First-principles data

cleavage of the In–As bond by HCl in water for the InCl$_2$(H$_2$O)-AsH$_2$ cluster model of InAs, 3 further explicit waters, etchant at 1 mol/L, its parts already together, a path on which the metal first binds the new group / r2SCAN-D4/SMD//B3LYP-D4 (remark: this method missed its lab check; includes the metal's uptake of water; the metal may hold too few waters) / Gibbs free energy of the reactant complex relative to the separated reactants at 25 °C: 11.1 kJ mol⁻¹ / G$_{rel}$ of the 1st TS (forming In–Cl bond, 25 °C, zero at separated reactants): 26.0 kJ mol⁻¹ / ΔG of the first intermediate (bond unbroken, new non-aqua ligand on the metal) vs. separated reactants at 25 °C: -14.8 kJ mol⁻¹ / Gibbs free energy of the second transition state (H transfer) relative to the separated reactants at 25 °C: 31.1 kJ mol⁻¹ / Gibbs energy of the 2nd intermediate with respect to the infinitely separated reactants at 25 °C (bond retained, new group other than water coordinated to the metal): -5.2 kJ mol⁻¹ / ΔG of the product complex vs. separated reactants (25 °C): 7.2 kJ mol⁻¹
the aqueous cleavage of the Si-H bond of Si(GeH3)2(OH)-H (a cluster model of SiGe) by HF, 3 further explicit waters, etchant at 1 mol/L, associative path / ωB97M-V/C-PCM//B3LYP-D4 (remark: this method missed its lab check) / Gibbs free energy of the reactant complex relative to the separated reactants at 25 °C: 25.8 kJ mol⁻¹ / Gibbs activation energy ΔG‡ of TS1 measured from the separate reactants (2 H transfers with formation of the Si-F bond, 25 °C): 61.6 kJ mol⁻¹ / free energy of the adduct intermediate relative to the isolated reactants at 25 °C: 67.1 kJ mol⁻¹ / Gibbs free energy of TS2 (Si–H bond cleavage with H transfer) relative to the separated reactants at 25 °C: 74.6 kJ mol⁻¹ / ΔG of the product complex vs. separated reactants (25 °C): -69.7 kJ mol⁻¹